First-principles data

| Compound | System | Method | Bond length from Cu to the ligand's sulfuryl O [Å] | Minimum Cu–O(H2O) bond distance [Å] | Maximum Cu–O distance to coordinated water [Å] |
|---|---|---|---|---|---|
| aqueous species Cu(HSO$_{4}$)(H$_{2}$O)$_{5}$⁺ | octahedral, doublet, ligand bound by 1 sulfuryl O, protonated at sulfuryl O; ligand, in any protonation state: sulfate | B3LYP-D4/C-PCM with no outer waters | 2.013 | 2.005 | 2.454 |